Relaxed structures from a DFT study of these cases:
- a 2-atom Mn cluster on Ru(0001), with a quarter layer of O in hcp hollows (2×2)
- a single Mn adatom on Ru(0001), with a quarter layer of O in hcp hollows (2×2)
- a 3-atom Mn cluster on Ru(0001), with a quarter layer of O in hcp hollows (2×2)
- a 4-atom Mn cluster on Ru(0001), with a quarter layer of O in hcp hollows (2×2)
- a 5-atom Mn cluster on Ru(0001), with a quarter layer of O in hcp hollows (2×2)
- a 6-atom Mn cluster on Ru(0001), with a quarter layer of O in hcp hollows (2×2)

They can include metastable forms and reference structures, such as a clean host or a free molecule. Learned potentials proposed many of the starting structures, and made any amorphous part.

A slab (Mn5O4Ru64, net moment 6.4 μB), relaxed in RPBE with the first 32 atoms held:
73
Lattice="10.788 0 0 -5.394 9.3427 0 0 0 26" pbc="T T F"
Ru -0.004 1.56 2
Ru 2.693 1.56 2
Ru 5.39 1.56 2
Ru 8.087 1.56 2
Ru -1.353 3.896 2
Ru 1.344 3.896 2
Ru 4.041 3.896 2
Ru 6.738 3.896 2
Ru -2.701 6.231 2
Ru -0.004 6.231 2
Ru 2.693 6.231 2
Ru 5.39 6.231 2
Ru -4.05 8.567 2
Ru -1.353 8.567 2
Ru 1.344 8.567 2
Ru 4.041 8.567 2
Ru 1.344 0.781 4.126
Ru 4.041 0.781 4.126
Ru 6.738 0.781 4.126
Ru 9.435 0.781 4.126
Ru -0.004 3.117 4.126
Ru 2.693 3.117 4.126
Ru 5.39 3.117 4.126
Ru 8.087 3.117 4.126
Ru -1.353 5.453 4.126
Ru 1.344 5.453 4.126
Ru 4.041 5.453 4.126
Ru 6.738 5.453 4.126
Ru -2.701 7.788 4.126
Ru -0.004 7.788 4.126
Ru 2.693 7.788 4.126
Ru 5.39 7.788 4.126
Ru 2.693 6.221 6.239
Ru 2.693 1.536 6.321
Ru 0.005 1.566 6.284
Ru 5.38 1.566 6.283
Ru 8.087 1.554 6.259
Ru -1.351 3.913 6.297
Ru 1.339 3.916 6.299
Ru 4.047 3.916 6.299
Ru 6.736 3.912 6.297
Ru -2.701 6.241 6.275
Ru 0 6.215 6.309
Ru 5.386 6.215 6.309
Ru -4.032 8.579 6.312
Ru -1.371 8.579 6.312
Ru 1.349 8.551 6.267
Ru 4.036 8.551 6.267
Ru 2.693 3.117 8.336
Ru 6.762 0.733 8.395
Ru 9.411 0.733 8.394
Ru 8.087 3.075 8.437
Ru -0.006 7.831 8.369
Ru 5.392 7.831 8.369
Ru 1.302 0.803 8.498
Ru 4.084 0.803 8.498
Ru 0.025 3.15 8.487
Ru 5.361 3.15 8.487
Ru 1.265 5.433 8.461
Ru 4.12 5.432 8.461
Ru -1.298 5.458 8.487
Ru 6.683 5.458 8.488
Ru -2.701 7.843 8.451
Ru 2.693 7.807 8.453
O 2.693 6.159 9.675
O -2.701 6.224 9.879
O 0.568 2.042 10.16
O 4.817 2.042 10.16
Mn 6.625 2.115 10.508
Mn 9.548 2.114 10.508
Mn 2.692 9.319 10.582
Mn 8.089 4.396 10.66
Mn 8.086 2.142 12.452

A slab (Mn5O4Ru64, net moment 5.9 μB), relaxed in PBEsol with the first 32 atoms held:
73
Lattice="10.788 0 0 -5.394 9.3427 0 0 0 26" pbc="T T F"
Ru -0.004 1.56 2
Ru 2.693 1.56 2
Ru 5.39 1.56 2
Ru 8.087 1.56 2
Ru -1.353 3.896 2
Ru 1.344 3.896 2
Ru 4.041 3.896 2
Ru 6.738 3.896 2
Ru -2.701 6.231 2
Ru -0.004 6.231 2
Ru 2.693 6.231 2
Ru 5.39 6.231 2
Ru -4.05 8.567 2
Ru -1.353 8.567 2
Ru 1.344 8.567 2
Ru 4.041 8.567 2
Ru 1.344 0.781 4.126
Ru 4.041 0.781 4.126
Ru 6.738 0.781 4.126
Ru 9.435 0.781 4.126
Ru -0.004 3.117 4.126
Ru 2.693 3.117 4.126
Ru 5.39 3.117 4.126
Ru 8.087 3.117 4.126
Ru -1.353 5.453 4.126
Ru 1.344 5.453 4.126
Ru 4.041 5.453 4.126
Ru 6.738 5.453 4.126
Ru -2.701 7.788 4.126
Ru -0.004 7.788 4.126
Ru 2.693 7.788 4.126
Ru 5.39 7.788 4.126
Ru 2.693 1.537 6.248
Ru 8.087 1.538 6.224
Ru 0.004 1.565 6.212
Ru 5.381 1.565 6.212
Ru -1.334 3.909 6.242
Ru 1.331 3.916 6.235
Ru 4.055 3.916 6.235
Ru 6.719 3.909 6.242
Ru -2.701 6.232 6.222
Ru 0.003 6.213 6.244
Ru 2.693 6.231 6.206
Ru 5.382 6.213 6.244
Ru 1.367 8.562 6.234
Ru 4.019 8.562 6.234
Ru -4.033 8.58 6.252
Ru -1.37 8.58 6.252
Ru 2.693 3.117 8.237
Ru 1.404 0.746 8.348
Ru 3.981 0.746 8.348
Ru 8.087 3.101 8.341
Ru 1.266 5.418 8.346
Ru 4.12 5.418 8.346
Ru -0.007 7.799 8.259
Ru 5.393 7.799 8.259
Ru 6.743 0.733 8.387
Ru 9.43 0.733 8.387
Ru 0.026 3.208 8.376
Ru 5.36 3.208 8.376
Ru -1.287 5.444 8.37
Ru 6.673 5.444 8.37
Ru -2.701 7.864 8.354
Ru 2.693 7.872 8.381
O 2.693 6.192 9.483
O 0.152 1.65 9.69
O 5.234 1.65 9.69
O -2.701 6.263 9.664
Mn 6.839 2.301 10.375
Mn 9.335 2.301 10.375
Mn 8.087 0.146 10.456
Mn 8.087 4.479 10.451
Mn 8.087 2.362 12.266

A slab (Mn6O4Ru64, net moment 8.2 μB), relaxed in r2SCAN+rVV10 with the first 32 atoms held:
74
Lattice="10.788 0 0 -5.394 9.3427 0 0 0 26" pbc="T T F"
Ru -0.004 1.56 2
Ru 2.693 1.56 2
Ru 5.39 1.56 2
Ru 8.087 1.56 2
Ru -1.353 3.896 2
Ru 1.344 3.896 2
Ru 4.041 3.896 2
Ru 6.738 3.896 2
Ru -2.701 6.231 2
Ru -0.004 6.231 2
Ru 2.693 6.231 2
Ru 5.39 6.231 2
Ru -4.05 8.567 2
Ru -1.353 8.567 2
Ru 1.344 8.567 2
Ru 4.041 8.567 2
Ru 1.344 0.781 4.126
Ru 4.041 0.781 4.126
Ru 6.738 0.781 4.126
Ru 9.435 0.781 4.126
Ru -0.004 3.117 4.126
Ru 2.693 3.117 4.126
Ru 5.39 3.117 4.126
Ru 8.087 3.117 4.126
Ru -1.353 5.453 4.126
Ru 1.344 5.453 4.126
Ru 4.041 5.453 4.126
Ru 6.738 5.453 4.126
Ru -2.701 7.788 4.126
Ru -0.004 7.788 4.126
Ru 2.693 7.788 4.126
Ru 5.39 7.788 4.126
Ru 8.095 1.541 6.244
Ru 0.005 1.554 6.169
Ru 5.397 1.559 6.209
Ru -1.332 3.898 6.244
Ru -2.697 6.224 6.21
Ru 2.7 6.227 6.22
Ru 2.686 1.539 6.25
Ru 1.332 3.898 6.253
Ru 4.064 3.903 6.255
Ru 6.724 3.904 6.253
Ru 0.003 6.212 6.259
Ru 5.395 6.208 6.255
Ru -4.035 8.583 6.25
Ru -1.362 8.572 6.25
Ru 1.364 8.57 6.259
Ru 4.033 8.576 6.253
Ru 2.695 3.114 8.272
Ru 8.091 3.114 8.27
Ru 4.138 5.397 8.349
Ru 5.393 7.788 8.272
Ru 1.383 0.759 8.388
Ru 4 0.783 8.374
Ru 6.787 0.783 8.382
Ru 9.418 0.771 8.363
Ru -0.004 3.137 8.363
Ru 5.389 3.206 8.353
Ru -1.329 5.409 8.382
Ru 1.307 5.405 8.403
Ru 6.661 5.408 8.353
Ru -2.724 7.823 8.374
Ru -0.015 7.795 8.364
Ru 2.715 7.845 8.403
O 0.005 1.555 9.625
O 2.813 6.161 9.635
O 5.374 1.693 9.687
O -2.825 6.178 9.687
Mn 2.689 0.005 10.496
Mn 8.225 0.113 10.49
Mn -0.031 4.5 10.49
Mn -1.293 6.962 10.583
Mn 1.333 7.016 10.615
Mn 0.067 9.317 10.583

A slab (Mn6O4Ru64, net moment 0.2 μB), relaxed in r2SCAN+rVV10 with the first 32 atoms held:
74
Lattice="10.788 0 0 -5.394 9.3427 0 0 0 26" pbc="T T F"
Ru -0.004 1.56 2
Ru 2.693 1.56 2
Ru 5.39 1.56 2
Ru 8.087 1.56 2
Ru -1.353 3.896 2
Ru 1.344 3.896 2
Ru 4.041 3.896 2
Ru 6.738 3.896 2
Ru -2.701 6.231 2
Ru -0.004 6.231 2
Ru 2.693 6.231 2
Ru 5.39 6.231 2
Ru -4.05 8.567 2
Ru -1.353 8.567 2
Ru 1.344 8.567 2
Ru 4.041 8.567 2
Ru 1.344 0.781 4.126
Ru 4.041 0.781 4.126
Ru 6.738 0.781 4.126
Ru 9.435 0.781 4.126
Ru -0.004 3.117 4.126
Ru 2.693 3.117 4.126
Ru 5.39 3.117 4.126
Ru 8.087 3.117 4.126
Ru -1.353 5.453 4.126
Ru 1.344 5.453 4.126
Ru 4.041 5.453 4.126
Ru 6.738 5.453 4.126
Ru -2.701 7.788 4.126
Ru -0.004 7.788 4.126
Ru 2.693 7.788 4.126
Ru 5.39 7.788 4.126
Ru 2.681 1.546 6.245
Ru 8.072 1.548 6.245
Ru -0.004 1.571 6.202
Ru 5.412 1.552 6.194
Ru -1.333 3.885 6.244
Ru 6.744 3.912 6.245
Ru -2.705 6.217 6.202
Ru 2.697 6.227 6.231
Ru -4.031 8.556 6.243
Ru -1.349 8.582 6.238
Ru 1.339 3.917 6.272
Ru 4.048 3.905 6.277
Ru 0.006 6.219 6.278
Ru 5.377 6.209 6.27
Ru 1.375 8.565 6.265
Ru 4.037 8.563 6.276
Ru 1.3 0.744 8.292
Ru 4.053 0.837 8.279
Ru 9.412 0.824 8.293
Ru 5.441 3.111 8.289
Ru 8.089 3.112 8.257
Ru -1.375 5.405 8.303
Ru -2.65 7.753 8.283
Ru -0.014 7.826 8.336
Ru 5.43 7.775 8.348
Ru 6.736 0.754 8.368
Ru 0.019 3.124 8.36
Ru 2.658 3.084 8.35
Ru 1.252 5.412 8.417
Ru 4.126 5.39 8.418
Ru 6.728 5.466 8.356
Ru 2.705 7.89 8.411
O 2.698 6.232 9.494
O 5.394 1.522 9.931
O -0.012 1.603 9.979
O -2.679 6.17 9.954
Mn 4.145 3.061 10.48
Mn -0.756 6.622 10.485
Mn 4.815 9.101 10.481
Mn 1.9 1.599 10.588
Mn -3.656 7.81 10.603
Mn -1.096 9.281 10.609

A slab (Mn6O4Ru64, net moment 8.3 μB), relaxed in r2SCAN+rVV10 with the first 32 atoms held:
74
Lattice="10.788 0 0 -5.394 9.3427 0 0 0 26" pbc="T T F"
Ru -0.004 1.56 2
Ru 2.693 1.56 2
Ru 5.39 1.56 2
Ru 8.087 1.56 2
Ru -1.353 3.896 2
Ru 1.344 3.896 2
Ru 4.041 3.896 2
Ru 6.738 3.896 2
Ru -2.701 6.231 2
Ru -0.004 6.231 2
Ru 2.693 6.231 2
Ru 5.39 6.231 2
Ru -4.05 8.567 2
Ru -1.353 8.567 2
Ru 1.344 8.567 2
Ru 4.041 8.567 2
Ru 1.344 0.781 4.126
Ru 4.041 0.781 4.126
Ru 6.738 0.781 4.126
Ru 9.435 0.781 4.126
Ru -0.004 3.117 4.126
Ru 2.693 3.117 4.126
Ru 5.39 3.117 4.126
Ru 8.087 3.117 4.126
Ru -1.353 5.453 4.126
Ru 1.344 5.453 4.126
Ru 4.041 5.453 4.126
Ru 6.738 5.453 4.126
Ru -2.701 7.788 4.126
Ru -0.004 7.788 4.126
Ru 2.693 7.788 4.126
Ru 5.39 7.788 4.126
Ru -0.007 1.563 6.195
Ru 5.395 1.556 6.221
Ru 6.72 3.9 6.249
Ru -2.699 6.227 6.21
Ru 2.702 6.23 6.211
Ru 5.393 6.204 6.244
Ru -4.034 8.582 6.234
Ru 4.032 8.585 6.236
Ru 2.693 1.54 6.252
Ru 8.1 1.539 6.251
Ru -1.321 3.9 6.258
Ru 1.323 3.896 6.257
Ru 4.064 3.898 6.252
Ru -0.002 6.211 6.253
Ru -1.363 8.575 6.261
Ru 1.363 8.576 6.264
Ru 5.393 7.783 8.249
Ru 1.377 0.765 8.347
Ru 2.697 3.117 8.277
Ru 8.09 3.117 8.258
Ru 4.142 5.389 8.339
Ru 6.645 5.394 8.334
Ru 9.367 0.743 8.361
Ru 3.987 0.782 8.425
Ru 6.829 0.754 8.374
Ru -0.001 3.187 8.412
Ru 5.389 3.196 8.355
Ru -1.309 5.414 8.402
Ru 1.326 5.417 8.391
Ru -2.738 7.833 8.389
Ru 0.008 7.791 8.378
Ru 2.725 7.87 8.355
O -0.053 1.532 9.558
O -2.833 6.111 9.638
O 2.887 6.232 9.635
O 5.499 1.643 9.668
Mn 2.507 0.056 10.497
Mn 0.006 4.78 10.554
Mn -1.497 7.117 10.569
Mn 1.464 7.093 10.576
Mn -0.005 9.249 10.585
Mn -0.069 7.123 12.565

A slab (Mn6O4Ru64, net moment 8.2 μB), relaxed in r2SCAN+rVV10 with the first 32 atoms held:
74
Lattice="10.788 0 0 -5.394 9.3427 0 0 0 26" pbc="T T F"
Ru -0.004 1.56 2
Ru 2.693 1.56 2
Ru 5.39 1.56 2
Ru 8.087 1.56 2
Ru -1.353 3.896 2
Ru 1.344 3.896 2
Ru 4.041 3.896 2
Ru 6.738 3.896 2
Ru -2.701 6.231 2
Ru -0.004 6.231 2
Ru 2.693 6.231 2
Ru 5.39 6.231 2
Ru -4.05 8.567 2
Ru -1.353 8.567 2
Ru 1.344 8.567 2
Ru 4.041 8.567 2
Ru 1.344 0.781 4.126
Ru 4.041 0.781 4.126
Ru 6.738 0.781 4.126
Ru 9.435 0.781 4.126
Ru -0.004 3.117 4.126
Ru 2.693 3.117 4.126
Ru 5.39 3.117 4.126
Ru 8.087 3.117 4.126
Ru -1.353 5.453 4.126
Ru 1.344 5.453 4.126
Ru 4.041 5.453 4.126
Ru 6.738 5.453 4.126
Ru -2.701 7.788 4.126
Ru -0.004 7.788 4.126
Ru 2.693 7.788 4.126
Ru 5.39 7.788 4.126
Ru 2.688 1.544 6.249
Ru 8.091 1.544 6.25
Ru -0.004 1.565 6.17
Ru 5.39 1.563 6.222
Ru -1.329 3.895 6.248
Ru 1.321 3.896 6.248
Ru -2.704 6.233 6.21
Ru -0.004 6.218 6.246
Ru 2.696 6.233 6.21
Ru -4.037 8.579 6.241
Ru 4.028 8.579 6.241
Ru 4.059 3.907 6.251
Ru 6.721 3.907 6.251
Ru 5.39 6.212 6.251
Ru -1.366 8.579 6.256
Ru 1.357 8.58 6.256
Ru 2.689 3.117 8.272
Ru 8.091 3.117 8.272
Ru 5.39 7.789 8.271
Ru 1.367 0.768 8.366
Ru 3.974 0.772 8.411
Ru 6.805 0.772 8.41
Ru 9.413 0.768 8.368
Ru -0.004 3.163 8.401
Ru 5.391 3.227 8.354
Ru -1.328 5.413 8.378
Ru 1.32 5.414 8.379
Ru 4.123 5.403 8.359
Ru 6.658 5.403 8.358
Ru -2.729 7.829 8.396
Ru -0.004 7.774 8.368
Ru 2.72 7.828 8.394
O -0.002 1.557 9.626
O 5.39 1.694 9.638
O -2.807 6.136 9.688
O 2.8 6.137 9.688
Mn 2.528 0.063 10.498
Mn 8.253 0.063 10.498
Mn -0.004 4.674 10.5
Mn -1.366 7.09 10.584
Mn 1.358 7.091 10.584
Mn -0.003 9.327 10.615

A slab (Mn6O4Ru64, net moment 0.5 μB), relaxed in r2SCAN+rVV10 with the first 32 atoms held:
74
Lattice="10.788 0 0 -5.394 9.3427 0 0 0 26" pbc="T T F"
Ru -0.004 1.56 2
Ru 2.693 1.56 2
Ru 5.39 1.56 2
Ru 8.087 1.56 2
Ru -1.353 3.896 2
Ru 1.344 3.896 2
Ru 4.041 3.896 2
Ru 6.738 3.896 2
Ru -2.701 6.231 2
Ru -0.004 6.231 2
Ru 2.693 6.231 2
Ru 5.39 6.231 2
Ru -4.05 8.567 2
Ru -1.353 8.567 2
Ru 1.344 8.567 2
Ru 4.041 8.567 2
Ru 1.344 0.781 4.126
Ru 4.041 0.781 4.126
Ru 6.738 0.781 4.126
Ru 9.435 0.781 4.126
Ru -0.004 3.117 4.126
Ru 2.693 3.117 4.126
Ru 5.39 3.117 4.126
Ru 8.087 3.117 4.126
Ru -1.353 5.453 4.126
Ru 1.344 5.453 4.126
Ru 4.041 5.453 4.126
Ru 6.738 5.453 4.126
Ru -2.701 7.788 4.126
Ru -0.004 7.788 4.126
Ru 2.693 7.788 4.126
Ru 5.39 7.788 4.126
Ru 2.677 1.548 6.242
Ru -0.009 1.576 6.201
Ru 5.406 1.555 6.192
Ru 8.067 1.55 6.24
Ru -1.338 3.887 6.239
Ru 6.738 3.916 6.24
Ru -2.713 6.22 6.2
Ru 2.693 6.231 6.227
Ru -4.037 8.559 6.24
Ru -1.355 8.585 6.236
Ru 1.335 3.918 6.267
Ru 4.043 3.905 6.271
Ru 0.001 6.223 6.276
Ru 5.375 6.213 6.264
Ru 1.369 8.567 6.26
Ru 4.034 8.566 6.272
Ru 1.299 0.746 8.291
Ru 4.049 0.839 8.284
Ru 9.406 0.827 8.295
Ru 5.441 3.112 8.293
Ru 8.083 3.114 8.254
Ru -1.377 5.404 8.305
Ru -2.653 7.756 8.288
Ru -0.016 7.825 8.335
Ru 6.73 0.751 8.374
Ru 0.017 3.126 8.365
Ru 2.655 3.087 8.35
Ru 1.248 5.41 8.42
Ru 4.126 5.391 8.42
Ru 6.72 5.469 8.366
Ru 5.426 7.775 8.351
Ru 2.702 7.895 8.416
O 2.69 6.236 9.491
O 5.381 1.517 9.936
O -0.015 1.622 9.989
O -2.687 6.169 9.954
Mn 4.139 3.064 10.477
Mn -0.771 6.64 10.483
Mn 4.83 9.116 10.477
Mn 1.893 1.609 10.588
Mn -3.663 7.811 10.606
Mn -1.13 9.289 10.616

A slab (Mn6O4Ru64, net moment 8 μB), relaxed in r2SCAN+rVV10 with the first 32 atoms held:
74
Lattice="10.788 0 0 -5.394 9.3427 0 0 0 26" pbc="T T F"
Ru -0.004 1.56 2
Ru 2.693 1.56 2
Ru 5.39 1.56 2
Ru 8.087 1.56 2
Ru -1.353 3.896 2
Ru 1.344 3.896 2
Ru 4.041 3.896 2
Ru 6.738 3.896 2
Ru -2.701 6.231 2
Ru -0.004 6.231 2
Ru 2.693 6.231 2
Ru 5.39 6.231 2
Ru -4.05 8.567 2
Ru -1.353 8.567 2
Ru 1.344 8.567 2
Ru 4.041 8.567 2
Ru 1.344 0.781 4.126
Ru 4.041 0.781 4.126
Ru 6.738 0.781 4.126
Ru 9.435 0.781 4.126
Ru -0.004 3.117 4.126
Ru 2.693 3.117 4.126
Ru 5.39 3.117 4.126
Ru 8.087 3.117 4.126
Ru -1.353 5.453 4.126
Ru 1.344 5.453 4.126
Ru 4.041 5.453 4.126
Ru 6.738 5.453 4.126
Ru -2.701 7.788 4.126
Ru -0.004 7.788 4.126
Ru 2.693 7.788 4.126
Ru 5.39 7.788 4.126
Ru 2.688 1.543 6.248
Ru 8.097 1.542 6.249
Ru -0.012 1.566 6.197
Ru 5.39 1.558 6.224
Ru 6.718 3.902 6.246
Ru -2.704 6.23 6.21
Ru -0.005 6.214 6.248
Ru 2.697 6.234 6.212
Ru 5.389 6.207 6.242
Ru -4.039 8.585 6.231
Ru 4.029 8.586 6.234
Ru -1.325 3.901 6.257
Ru 1.32 3.897 6.255
Ru 4.059 3.901 6.25
Ru -1.364 8.576 6.257
Ru 1.361 8.577 6.262
Ru 2.692 3.117 8.279
Ru 8.09 3.118 8.26
Ru 4.137 5.392 8.345
Ru 6.643 5.394 8.338
Ru 5.392 7.785 8.251
Ru 9.363 0.74 8.367
Ru 1.373 0.767 8.355
Ru 3.982 0.782 8.428
Ru 6.828 0.757 8.379
Ru 0 3.188 8.418
Ru 5.39 3.2 8.359
Ru -1.315 5.415 8.404
Ru 1.323 5.417 8.393
Ru -2.739 7.837 8.394
Ru 0.007 7.791 8.379
Ru 2.726 7.871 8.362
O -0.063 1.532 9.566
O -2.839 6.112 9.646
O 2.875 6.236 9.644
O 5.497 1.65 9.669
Mn 2.493 0.066 10.5
Mn -0.002 4.792 10.547
Mn -1.512 7.128 10.575
Mn 1.454 7.108 10.579
Mn -0.023 9.257 10.582
Mn -0.072 7.153 12.565

A slab (Mn6O4Ru64, net moment 0.8 μB), relaxed in r2SCAN+rVV10 with the first 32 atoms held:
74
Lattice="10.788 0 0 -5.394 9.3427 0 0 0 26" pbc="T T F"
Ru -0.004 1.56 2
Ru 2.693 1.56 2
Ru 5.39 1.56 2
Ru 8.087 1.56 2
Ru -1.353 3.896 2
Ru 1.344 3.896 2
Ru 4.041 3.896 2
Ru 6.738 3.896 2
Ru -2.701 6.231 2
Ru -0.004 6.231 2
Ru 2.693 6.231 2
Ru 5.39 6.231 2
Ru -4.05 8.567 2
Ru -1.353 8.567 2
Ru 1.344 8.567 2
Ru 4.041 8.567 2
Ru 1.344 0.781 4.126
Ru 4.041 0.781 4.126
Ru 6.738 0.781 4.126
Ru 9.435 0.781 4.126
Ru -0.004 3.117 4.126
Ru 2.693 3.117 4.126
Ru 5.39 3.117 4.126
Ru 8.087 3.117 4.126
Ru -1.353 5.453 4.126
Ru 1.344 5.453 4.126
Ru 4.041 5.453 4.126
Ru 6.738 5.453 4.126
Ru -2.701 7.788 4.126
Ru -0.004 7.788 4.126
Ru 2.693 7.788 4.126
Ru 5.39 7.788 4.126
Ru 2.7 1.54 6.236
Ru -0.002 1.562 6.214
Ru 5.399 1.563 6.198
Ru -1.336 3.911 6.248
Ru 1.323 3.91 6.244
Ru 4.064 3.891 6.23
Ru -2.708 6.228 6.224
Ru 2.689 6.226 6.205
Ru -1.364 8.582 6.243
Ru 4.03 8.579 6.248
Ru 8.076 1.537 6.254
Ru 6.716 3.901 6.253
Ru -0.008 6.212 6.251
Ru 5.393 6.213 6.257
Ru -4.036 8.573 6.258
Ru 1.36 8.589 6.26
Ru 2.688 3.116 8.251
Ru 8.086 3.114 8.261
Ru -0.007 3.237 8.338
Ru 4.076 5.384 8.334
Ru -0.006 7.789 8.277
Ru 6.8 0.738 8.42
Ru 1.412 0.778 8.42
Ru 4.012 0.764 8.357
Ru 9.371 0.769 8.403
Ru 5.389 3.198 8.366
Ru -1.281 5.411 8.362
Ru 1.252 5.407 8.351
Ru 6.656 5.388 8.4
Ru -2.662 7.834 8.41
Ru 2.68 7.819 8.378
Ru 5.389 7.781 8.379
O 5.397 1.622 9.565
O -0.022 1.737 9.63
O -2.683 6.075 9.675
O 2.622 6.113 9.654
Mn 2.892 0.068 10.502
Mn 0.045 0.056 10.552
Mn 4.222 6.652 10.588
Mn -4.015 7.174 10.593
Mn 2.781 9.161 10.552
Mn 4.878 8.092 12.551

A slab (Mn6O4Ru64, net moment 0.7 μB), relaxed in r2SCAN+rVV10 with the first 32 atoms held:
74
Lattice="10.788 0 0 -5.394 9.3427 0 0 0 26" pbc="T T F"
Ru -0.004 1.56 2
Ru 2.693 1.56 2
Ru 5.39 1.56 2
Ru 8.087 1.56 2
Ru -1.353 3.896 2
Ru 1.344 3.896 2
Ru 4.041 3.896 2
Ru 6.738 3.896 2
Ru -2.701 6.231 2
Ru -0.004 6.231 2
Ru 2.693 6.231 2
Ru 5.39 6.231 2
Ru -4.05 8.567 2
Ru -1.353 8.567 2
Ru 1.344 8.567 2
Ru 4.041 8.567 2
Ru 1.344 0.781 4.126
Ru 4.041 0.781 4.126
Ru 6.738 0.781 4.126
Ru 9.435 0.781 4.126
Ru -0.004 3.117 4.126
Ru 2.693 3.117 4.126
Ru 5.39 3.117 4.126
Ru 8.087 3.117 4.126
Ru -1.353 5.453 4.126
Ru 1.344 5.453 4.126
Ru 4.041 5.453 4.126
Ru 6.738 5.453 4.126
Ru -2.701 7.788 4.126
Ru -0.004 7.788 4.126
Ru 2.693 7.788 4.126
Ru 5.39 7.788 4.126
Ru 0.002 1.564 6.242
Ru 2.696 1.564 6.235
Ru 5.382 1.563 6.236
Ru 8.079 1.556 6.229
Ru -1.35 3.908 6.246
Ru 1.35 3.896 6.235
Ru 4.041 3.895 6.161
Ru 6.733 3.907 6.246
Ru -2.701 6.231 6.23
Ru 2.692 6.223 6.236
Ru 5.397 6.221 6.246
Ru -4.037 8.563 6.246
Ru 1.347 8.569 6.228
Ru 4.035 8.563 6.23
Ru -0.009 6.226 6.276
Ru -1.359 8.565 6.275
Ru 1.372 0.734 8.348
Ru 4.028 0.77 8.333
Ru 6.721 0.754 8.332
Ru 2.729 3.137 8.291
Ru 8.098 3.09 8.322
Ru -0.032 3.165 8.348
Ru 5.366 3.159 8.295
Ru 1.328 5.447 8.334
Ru 4.066 5.411 8.295
Ru 0.039 7.813 8.308
Ru 2.66 7.787 8.332
Ru 5.372 7.811 8.322
Ru 9.436 0.782 8.355
Ru -1.266 5.407 8.384
Ru 6.652 5.403 8.398
Ru -2.698 7.886 8.383
O -2.685 6.241 9.479
Mn 1.463 2.409 10.396
Mn 6.593 2.392 10.391
Mn 4.014 6.858 10.391
Mn -1.362 2.434 10.579
Mn -5.321 9.29 10.579
Mn 2.582 9.282 10.578
O 0.159 1.655 11.493
O 7.902 1.655 11.486
O 4.031 8.36 11.486

A slab (Mn6O4Ru64, net moment 8 μB), relaxed in RPBE with the first 32 atoms held:
74
Lattice="10.788 0 0 -5.394 9.3427 0 0 0 26" pbc="T T F"
Ru -0.004 1.56 2
Ru 2.693 1.56 2
Ru 5.39 1.56 2
Ru 8.087 1.56 2
Ru -1.353 3.896 2
Ru 1.344 3.896 2
Ru 4.041 3.896 2
Ru 6.738 3.896 2
Ru -2.701 6.231 2
Ru -0.004 6.231 2
Ru 2.693 6.231 2
Ru 5.39 6.231 2
Ru -4.05 8.567 2
Ru -1.353 8.567 2
Ru 1.344 8.567 2
Ru 4.041 8.567 2
Ru 1.344 0.781 4.126
Ru 4.041 0.781 4.126
Ru 6.738 0.781 4.126
Ru 9.435 0.781 4.126
Ru -0.004 3.117 4.126
Ru 2.693 3.117 4.126
Ru 5.39 3.117 4.126
Ru 8.087 3.117 4.126
Ru -1.353 5.453 4.126
Ru 1.344 5.453 4.126
Ru 4.041 5.453 4.126
Ru 6.738 5.453 4.126
Ru -2.701 7.788 4.126
Ru -0.004 7.788 4.126
Ru 2.693 7.788 4.126
Ru 5.39 7.788 4.126
Ru -0.004 1.563 6.215
Ru 2.686 1.548 6.302
Ru 8.093 1.548 6.302
Ru 5.39 1.566 6.259
Ru -1.334 3.894 6.3
Ru 1.325 3.894 6.3
Ru 4.055 3.903 6.298
Ru 6.725 3.903 6.298
Ru -2.704 6.232 6.251
Ru -0.004 6.223 6.301
Ru 2.696 6.232 6.251
Ru 5.39 6.218 6.296
Ru -4.041 8.581 6.296
Ru -1.361 8.576 6.31
Ru 1.353 8.576 6.31
Ru 4.032 8.582 6.296
Ru 2.693 3.119 8.361
Ru 8.086 3.119 8.361
Ru 5.39 3.193 8.438
Ru 4.1 5.419 8.435
Ru 6.68 5.419 8.435
Ru 5.39 7.787 8.359
Ru 1.365 0.771 8.484
Ru 3.996 0.783 8.509
Ru 6.784 0.783 8.509
Ru 9.414 0.771 8.485
Ru -0.004 3.158 8.505
Ru -1.346 5.419 8.488
Ru 1.338 5.419 8.488
Ru -2.731 7.815 8.496
Ru -0.004 7.778 8.476
Ru 2.723 7.815 8.496
O -0.004 1.567 9.775
O 5.39 1.698 9.84
O -2.838 6.139 9.879
O 2.83 6.139 9.879
Mn 2.6 0.036 10.598
Mn 8.179 0.037 10.598
Mn -0.004 4.727 10.602
Mn -1.343 7.09 10.674
Mn 1.335 7.09 10.674
Mn -0.004 9.278 10.723
